HSE06 ΔSCF on r²SCAN geometries gives an O atom (of a hydroxyl; neighbours In at 2.19 Å (which has 6 O), In at 2.20 Å (6 O); H at 0.965 Å; 0.97 Å from the defect) at interstitial H (charge +1; as a hydroxyl; nearest metals In at 2.7 Å, In at 2.7 Å, Ga at 2.9 Å, In at 3.6 Å and Ga at 4.0 Å) in low-density amorphous InGaZnO4 (5.53 g/cm³) (remark: a learned potential made the glass; without the cell's charged background, about 0.2 eV higher per unit of positive charge) a core-level O 1s binding-energy shift (relative to its element's mean in the defect-free film) of 1.11 eV.